MgCd2SnSe4 (Imm2) / LDA (remark: doubtful: it includes the strain energy of another functional's geometry) / ΔEf -0.3 eV/atom
Ca2CdO3 (P-3m1) / RPA@r2SCAN (remark: doubtful: it includes the strain energy of another functional's geometry) / ΔEf -2.6 eV/atom
Hf6N6TeS2 (P-31m) / HSE06 / ΔEf -1.7 eV/atom
Cs4BiSbO5 (Cm) / AM05 (remark: doubtful: it includes the strain energy of another functional's geometry) / ΔEf -1.4 eV/atom
TaTi3C2V2 (Pmm2) / r2SCAN / ΔEf 0.1 eV/atom
Tl2Ga2S3Te (Pm) / r2SCAN / ΔEf -0.4 eV/atom
Cu5InF8 (R-3m) / LDA / ΔEf -1.5 eV/atom
In4GeS3 (I4/mmm) / HSE06 (remark: doubtful: it includes the strain energy of another functional's geometry) / ΔEf -0.3 eV/atom
Mn4Co3Pd (P4/mmm) / LDA (remark: doubtful: it relaxed to a cell whose proportions differ from the given one's by over 8%) / ΔEf 0.1 eV/atom
Rh2TiGe (Fm-3m) / PBEsol+SOC / ΔEf -0.7 eV/atom
CaAgTeCl (R-3m) / r2SCAN+D3(BJ) / ΔEf -1.5 eV/atom
Mg4CuGa (I422) / r2SCAN-L (remark: doubtful: it includes the strain energy of another functional's geometry) / ΔEf -0.1 eV/atom
Pd2NiSi2 (P3m1) / OFR2 (remark: doubtful: it includes the strain energy of another functional's geometry) / ΔEf -0.1 eV/atom
V3MoAl2C2 (P3m1) / LDA (remark: doubtful: it includes the strain energy of another functional's geometry) / ΔEf -0.5 eV/atom
Cd6STeSe4 (C2/m) / PET-MAD-S 1.6 (machine-learned potential) / ΔEf -0.6 eV/atom
Ti7Mo (P4/mmm) / HSE06 / ΔEf 0.1 eV/atom
ordered CuAl0.5Ga0.5S0.5Se1.5 (P1) / WC (remark: doubtful: it includes the strain energy of another functional's geometry) / ΔEf -0.6 eV/atom
Ga3AlO6 (Cmc21) / r2SCAN / ΔEf -2.3 eV/atom
SrCd2Pt (Cmcm) / LDA (remark: doubtful: it includes the strain energy of another functional's geometry) / ΔEf -0.5 eV/atom
Cu2HgSnS3Se (Cm) / HSE06 (remark: doubtful: it includes the strain energy of another functional's geometry) / ΔEf -0.4 eV/atom
NbRu4Ge3 (I4/mmm) / PBEsol / ΔEf -0.3 eV/atom
CoCu5Al4 (P3m1) / SevenNet-l3i5 (machine-learned potential) / ΔEf 0.0 eV/atom
Hf3In2 (R-3m) / r2SCAN-L (remark: doubtful: it includes the strain energy of another functional's geometry) / ΔEf -0.1 eV/atom
Pb2As2S3Po2 (P-3m1) / rVV10 / ΔEf -0.3 eV/atom
Zr2MoSn2Se10 (P3m1) / MACE-MPA-0 (machine-learned potential) (remark: doubtful: it includes the strain energy of another functional's geometry) / ΔEf -0.7 eV/atom
LaCdPb (P6_3mc) / r2SCAN / ΔEf -0.5 eV/atom
Ta3In2S6 (R32) / AM05 (remark: doubtful: it includes the strain energy of another functional's geometry) / ΔEf -1.0 eV/atom
Au2SnS2Se (Cmc21) / PBEsol / ΔEf -0.1 eV/atom
Hf3Ta2NbN6 (P3m1) / PBEsol / ΔEf -1.6 eV/atom
In4SbSe3 (I4/mmm) / PET-OMAD-S (machine-learned potential) / ΔEf -0.4 eV/atom
Hf3RuCo2 (P-3m1) / PBEsol / ΔEf -0.5 eV/atom
CuBiSeTe (R-3m) / r2SCAN+D3(BJ) / ΔEf -0.2 eV/atom